Simulation summary

CoAl (P3m1), (11-20) surface, 5.3 Å film by HSE03 => workfunction 4.15 eV
Ni2AuZn (Pmmn), (100) surface, 8.5 Å film by GAM (remark: doubtful: the cells may differ in a second way, such as a distortion that only some of them made, so their differences needn't come from the stated change) => workfunction 4.74 eV
LaIrAl2 (Cmcm), (001) surface, 7.3 Å film by vdW-DF-C09 => workfunction 3.58 eV
TaNb<sub>5</sub>Mo<sub>6</sub> (001) (Immm), 20.3 Å film by rev-vdW-DF2 => workfunction 4.61 eV
RuGeSi (P4/nmm), (001) surface, 5.4 Å film by DFT-LDA => workfunction 5.02 eV
Al2C (P-3m1), (11-20) surface, 4.6 Å film by DFT (PBEsol) => workfunction 4.88 eV
AuAgSb (110) (F-43m), 18.2 Å film by HSEsol => workfunction 4.92 eV
W3Cr2 (P4/mmm), (110) surface, 8.6 Å film by HSEsol => workfunction 5.02 eV
EuHgPb (10-10) (P6<sub>3</sub>mc), 4.3 Å film by HSEsol => workfunction 3.66 eV
HfNbPd, thin (100)-oriented layer, about 8 Å thick (on the ordered crystal's own axes) by r2SCAN meta-GGA => workfunction 3.63 eV
K<sub>2</sub>PdNiH<sub>6</sub> (11-20) (P-3m1), 11.2 Å film by HSE06 hybrid DFT => workfunction 2.32 eV
Ca2GaAl2 (C2/m), (010) surface, 6.7 Å film by r2SCAN meta-GGA => workfunction 3.43 eV
Zr<sub>4</sub>FeAg, thin (110)-oriented layer, about 9 Å thick, with Ta for the outermost Zr by vdW-DF-cx => workfunction 3.29 eV
Nb2B3 (Cmcm), (001) surface, 4.7 Å film by r²SCAN+SOC => workfunction 4.41 eV
CaPdAgSi2, (100) film, about 10 Å thick, with Cd for the outermost Ag by r2SCAN meta-GGA => workfunction 4.27 eV
LaPt<sub>2</sub>Ge (100) (Pnma), 11.4 Å film by optPBE-vdW => workfunction 4.76 eV